Simulation summary

compound; space group; case; method; result
TiTa₂C₂Si; P3̄m1, No. 164; -; PBEsol; electronic density of states near the Fermi level (within about 0.2 eV) 0.599 states/eV per atom
α′-Ag₃In; Pm3̄m, No. 221; ε_biax = +0.5% in the (110) plane; revTPSS; "electronic density of states near the Fermi level (within about 0.2 eV) 0.287 states/eV per atom; avg. Fermi velocity v_F 12.48 10⁵ m/s; elastic strain energy 0.435 meV per atom; average in-plane stress (tensile positive) 0.940 GPa"
AuAlTeSe; P4/nmm, No. 129; ε_biax = -0.5% in the (001) plane; rev-vdW-DF2; "electronic density of states near the Fermi level (within about 0.2 eV) 0.236 states/eV per atom; elastic strain energy 0.593 meV per atom; average in-plane stress (tensile positive) -0.754 GPa"
TaRu; P4/mmm; -; PBE; "electronic density of states near the Fermi level (within about 0.2 eV) 1.010 states/eV per atom; avg. Fermi velocity v_F 4.873 10⁵ m/s"